## α-quartz SiO2, As(Si)-F(O) pair, charge -2, atom: As with 2 O at 1.83 Å and 1 Si at 2.50 Å, part of the defect
r2SCAN results
Bader charge of As (ground state): 0.93 e

## GaAs, As(i), charge -1, atom: As with 2 Ga at 2.34 to 2.38 Å and 1 As at 2.37 Å, part of the defect
r2SCAN results
Bader charge of As (ground state): -0.49 e
change in the Bader charge of As (from the perfect crystal): 0.18 e

## wurtzite GaN (space group P63mc), As on N's site next to B on Ga's site, charge 0, atom: As with 1 B at 2.02 Å and 3 Ga at 2.28 Å, part of the defect
r2SCAN results
Bader charge of As (ground state): -0.88 e